Computed values

| compound | case | functional | remark | dTS(Nb-Cl), breaking bond [Å] | imaginary frequency of the transition state (magnitude, rigid slab) [1/cm] | Bader charge on the adsorbate in the transition state (net) [e] | ZPE correction to the forward barrier [eV] |
|---|---|---|---|---|---|---|---|
| the reaction Nb(CH3)3Cl2* → Nb(CH3)3Cl* + Cl* on Si-terminated NbSi2(10-12) precovered with 5.2 I per nm² | 1.53 nm² cell | rev-vdW-DF2 | the surface itself rearranges; the layer rearranges into a higher form than its reference, and a lower one may exist | 3.12 | 111 | -1.16 | 0.08 |